{"formula": "GaPd2MgSr", "sg": "#119", "case": "Zn-on-Ga substitution (ZnGa), on 1 of 5 sublattice sites", "xc": "DFT (LDA)", "near-Fermi-level density of states (DOS, window half-width ≈ 0.4 eV) [states/eV per atom]": 0.442}
{"formula": "Sn4Zn3AgCa2", "sg": "#21", "case": "Ge-on-Sn substitution (GeSn) (site 2 of 3), on 1 of 12 sublattice sites", "xc": "DFT-HSE06", "near-Fermi-level density of states (DOS, window half-width ≈ 0.4 eV) [states/eV per atom]": 0.210}
{"formula": "InAu6Ag2Sb", "sg": "#5", "xc": "vdW-DF-cx", "near-Fermi-level density of states (DOS, window half-width ≈ 0.4 eV) [states/eV per atom]": 0.264, "excess enthalpy over a mechanical mixture of C2/c AgAu3Sb and C2/c AgAu3In [meV/atom]": -7.006}
{"formula": "W5Ta7", "sg": "#65", "case": "Fe-on-W substitution (FeW) (next to 7 Ta and 7 W), on 1 of 10 sublattice sites", "xc": "BLYP", "near-Fermi-level density of states (DOS, window half-width ≈ 0.4 eV) [states/eV per atom]": 0.769}
{"formula": "In2RuHf6", "sg": "#189", "case": "neutral Ru on the Hf site (RuHf) (14-fold site), 27-atom host supercell", "xc": "r2SCAN+SOC", "near-Fermi-level density of states (DOS, window half-width ≈ 0.4 eV) [states/eV per atom]": 0.771}
{"formula": "Cr4ZrHf", "sg": "#216", "case": "neutral Zr on the Hf site (ZrHf), 24-atom host supercell", "xc": "MS2", "near-Fermi-level density of states (DOS, window half-width ≈ 0.4 eV) [states/eV per atom]": 0.824}
{"formula": "Al2NbSr3O9", "sg": "#164", "case": "La-on-Sr substitution (LaSr) (site 2 of 2), with 11.1% lanthanum", "xc": "BLYP", "near-Fermi-level density of states (DOS, window half-width ≈ 0.4 eV) [states/eV per atom]": 0.325}
{"formula": "PuNiGa", "sg": "P31m", "xc": "mBEEF", "remark": "not the ground state", "near-Fermi-level density of states (DOS, window half-width ≈ 0.4 eV) [states/eV per atom]": 2.114, "DOS spin polarization near EF [%]": 74.57, "maximum atom-resolved spin moment [μ_B]": 5.296}
{"formula": "ScCuZnAl", "sg": "F-43m", "case": "neutral Sc-on-Cu antisite, 32-atom cell", "xc": "DFT-HSE06", "near-Fermi-level density of states (DOS, window half-width ≈ 0.4 eV) [states/eV per atom]": 0.349}
{"formula": "Zr3O", "sg": "P6322", "case": "Pb substituting for Zr, 1 in 18", "xc": "DFT-r2SCAN", "near-Fermi-level density of states (DOS, window half-width ≈ 0.4 eV) [states/eV per atom]": 0.630}
{"formula": "CuPtZr4", "sg": "#123", "xc": "HSE03", "near-Fermi-level density of states (DOS, window half-width ≈ 0.4 eV) [states/eV per atom]": 0.565}
{"formula": "RhPtNi2Ge2", "sg": "P4mm", "xc": "TM", "near-Fermi-level density of states (DOS, window half-width ≈ 0.4 eV) [states/eV per atom]": 0.498}
{"formula": "HfSb", "sg": "#198", "xc": "optB88-vdW", "near-Fermi-level density of states (DOS, window half-width ≈ 0.4 eV) [states/eV per atom]": 0.416}
{"formula": "MoZrSe3Te", "sg": "#156", "case": "As-on-Se substitution (AsSe) (site 2 of 3), on 1 of 12 sublattice sites", "xc": "DFT-HSE06", "near-Fermi-level density of states (DOS, window half-width ≈ 0.4 eV) [states/eV per atom]": 0.338}
{"formula": "CrMnAs", "sg": "P4/nmm", "case": "Ti substituting for Mn, 1 in 8", "xc": "DFT-r2SCAN", "near-Fermi-level density of states (DOS, window half-width ≈ 0.4 eV) [states/eV per atom]": 0.648, "DOS spin polarization near EF [%]": -7.16, "total spin magnetic moment of the cell [μ_B]": 1.903, "maximum atom-resolved spin moment [μ_B]": 3.530}
{"formula": "GaPt2Mg", "sg": "#139", "case": "neutral Ga vacancy (VGa), 32-atom host supercell", "xc": "DFT-PBEsol", "near-Fermi-level density of states (DOS, window half-width ≈ 0.4 eV) [states/eV per atom]": 0.225}
{"formula": "W3TaS7Te", "sg": "#1", "case": "Cl-on-S substitution (ClS) (site 3 of 7), on 1 of 14 sublattice sites", "xc": "optB88-vdW", "near-Fermi-level density of states (DOS, window half-width ≈ 0.4 eV) [states/eV per atom]": 0.222}
{"formula": "RuNbK2O6", "sg": "#225", "case": "neutral K vacancy (VK), 30-atom host supercell", "xc": "r2SCAN+rVV10", "near-Fermi-level density of states (DOS, window half-width ≈ 0.4 eV) [states/eV per atom]": 0.456}
{"formula": "Pd9CuZn2", "sg": "P4/mmm", "xc": "DFT-r2SCAN", "near-Fermi-level density of states (DOS, window half-width ≈ 0.4 eV) [states/eV per atom]": 0.806}
{"formula": "BiSn4In10", "sg": "#87", "xc": "DFT-r2SCAN", "near-Fermi-level density of states (DOS, window half-width ≈ 0.4 eV) [states/eV per atom]": 0.392}
{"formula": "SnTaS3Se", "sg": "#156", "case": "neutral S vacancy (VS) (site 1 of 3), 24-atom host supercell", "xc": "r2SCAN+D3(BJ)", "near-Fermi-level density of states (DOS, window half-width ≈ 0.4 eV) [states/eV per atom]": 0.229}
{"formula": "Al5Co2RhRu2", "sg": "#1", "case": "Pt-on-Co substitution (PtCo) (14-fold site), on 1 of 6 sublattice sites", "xc": "DFT-PBEsol", "near-Fermi-level density of states (DOS, window half-width ≈ 0.4 eV) [states/eV per atom]": 0.440}
{"formula": "A15 V3Ge", "case": "Lu-on-vanadium substitution (Lu_V), on 1 of 24 sublattice sites", "xc": "rev-vdW-DF2", "near-Fermi-level density of states (DOS, window half-width ≈ 0.4 eV) [states/eV per atom]": 1.203}
{"formula": "CrTa2B6", "sg": "#191", "case": "P-on-B substitution (PB) (site 1 of 2), on 1 of 24 sublattice sites", "xc": "DFT-PBEsol", "near-Fermi-level density of states (DOS, window half-width ≈ 0.4 eV) [states/eV per atom]": 0.411, "DOS spin polarization near EF [%]": 22.13, "total spin magnetic moment of the cell [μ_B]": 7.107, "maximum atom-resolved spin moment [μ_B]": 1.693}
{"formula": "TaSnTiS6", "sg": "#8", "xc": "r2SCAN+D3(BJ)", "near-Fermi-level density of states (DOS, window half-width ≈ 0.4 eV) [states/eV per atom]": 0.324}
{"formula": "Au6Ni2PdAgSr2", "sg": "#5", "xc": "BEEF-vdW", "remark": "doubtful", "near-Fermi-level density of states (DOS, window half-width ≈ 0.4 eV) [states/eV per atom]": 0.448}
{"formula": "Ni3Co5Fe8", "sg": "#99", "case": "Ru-on-Fe substitution (RuFe) (site 8 of 8), with 12.5% ruthenium", "xc": "r2SCAN+rVV10", "near-Fermi-level density of states (DOS, window half-width ≈ 0.4 eV) [states/eV per atom]": 0.754, "DOS spin polarization near EF [%]": -59.44, "total spin magnetic moment of the cell [μ_B]": 34.58, "maximum atom-resolved spin moment [μ_B]": 3.184}
{"formula": "Hf2S", "sg": "#194", "case": "C-on-S substitution (CS), on 1 of 8 sublattice sites", "xc": "DFT-r2SCAN", "near-Fermi-level density of states (DOS, window half-width ≈ 0.4 eV) [states/eV per atom]": 0.319}
{"formula": "Mg2ScZn", "sg": "P4mm", "case": "Al substituting for Zn, 1 in 8", "xc": "DFT-r2SCAN", "near-Fermi-level density of states (DOS, window half-width ≈ 0.4 eV) [states/eV per atom]": 0.620}
{"formula": "MoCs2Br6", "sg": "#225", "case": "Al-on-Mo substitution (AlMo), on 1 of 4 sublattice sites", "xc": "DFT-r2SCAN", "near-Fermi-level density of states (DOS, window half-width ≈ 0.4 eV) [states/eV per atom]": 0.378, "DOS spin polarization near EF [%]": 72.13, "total spin magnetic moment of the cell [μ_B]": 5, "maximum atom-resolved spin moment [μ_B]": 1.409}
{"formula": "TiLaPO", "sg": "#129", "case": "Y-on-La substitution (YLa), on 1 of 8 sublattice sites", "xc": "MS-PBEl", "near-Fermi-level density of states (DOS, window half-width ≈ 0.4 eV) [states/eV per atom]": 0.442}
{"formula": "SnCa4P", "sg": "#123", "case": "Ga-on-Sn substitution (GaSn), on 1 of 4 sublattice sites", "xc": "DFT-r2SCAN", "near-Fermi-level density of states (DOS, window half-width ≈ 0.4 eV) [states/eV per atom]": 0.344}